Computed values

r2SCAN+D4 gives orthorhombic EuCdGeS4 (space group Ama2, no. 40) a Eu spin moment of 6.83 Bohr magnetons.